Formula & System & Functional & Remark & Result \\
\hline
N$_2$H$_4$* → NH$_2$NH* + H* on Ru(0001) precovered with 5.9 CH$_3$/nm² & slab area 1.02 × 10⁻¹⁴ cm² per cell & rev-vdW-DF2 & this method missed its lab check on clean surfaces' barriers & energy barrier for the surface reaction from the adsorbed initial state 0.79 eV; E$_a$,rev (from separately adsorbed products) 1.37 eV; transition-state destabilisation relative to the clean surface, both energies referenced to the gas (positive = less stable) 0.40 eV \\
acetylacetonate transfer from adsorbed Al(acac) to the Rh(100) surface to leave a bare Al adatom & acac: acetylacetonate & rev-vdW-DF2 & this method missed its lab check; DFT didn't follow the whole path & energy barrier for the surface reaction from the adsorbed initial state 1.09 eV \\